When a sheet of AlBCO (P3m1) (2 layers) is calculated with rev-vdW-DF2 (remark: doubtful), the ionization potential (IP) is 4.0 eV.
We ran RPBE on a (100) slab of rutile germanium dioxide (8.8 Å slab) and found that its ionization potential (IP) is 8.3 eV.
We ran rev-vdW-DF2 on a nanosheet of O2 Pb1 Sn1 (P4/nmm, no. 129) (number of layers: 1) (remark: doubtful) and found that its ionization potential (IP) is 4.5 eV.
We ran DFT-PBEsol on a (0001) slab of rhodium(III) oxide (R-3c, no. 167) (9.2 Å slab) and found that its ionization potential (IP) is 5.0 eV.
When a (10-10) slab of Ag1 Cl2 Li1 (R-3m, no. 166) (8.6 Å slab) is calculated with revTPSS, the ionization potential (IP) is 5.9 eV.
We ran DFT-HSE06 on a nanosheet of Ce1 O2 S2 Zr1 (R3m, no. 160) (number of layers: 1) (remark: doubtful) and found that its ionization potential (IP) is 7.6 eV.
In the lab, AlAs (F-43m) shows an ionisation energy of 6 eV. We ran revPBE+D3(BJ) on a (110) slab of aluminum arsenide (16.1 Å slab) and found that its ionization potential (IP) is 5.3 eV.
When the (11-20) surface of InAl4P3As2 (R3m) (8.0 Å film) is calculated with LAK, the ionization potential (IP) is 5.9 eV.